Computed values

OH-terminated amorphous HfO2 (6.7 OH nm⁻²), reaction O-H* + Hf(OiPr)4 → O-Hf(OiPr)3* + iPrOH (Hf(OiPr)4 = tetraisopropoxohafnium) at a full inhibitor layer of (dimethylamino)trimethylsilane (bound by SiMe3(NMe2) + H* → SiC3H9* + C2H7N; 2.5 per nm²), 1.19 nm² cell, gas at 10 Pa; transition-state theory on r2SCAN+rVV10 (remark: not checked against measurements; a surface atom is drawn up, over an unknown barrier; crowded by its periodic images; from a constrained structure, not a true saddle; one patch of a glass that a learned potential made; the top may be a constrained point on the way into the layer; with estimated vibrations); Arrhenius Ea of the reaction from the adsorbed state at 250 °C 1.25 eV; log10 of the attempt frequency for reaction from the adsorbed state in s⁻¹ at 250 °C 11.6; log10 of the rate constant from the adsorbed state in s⁻¹ at 250 °C -0.4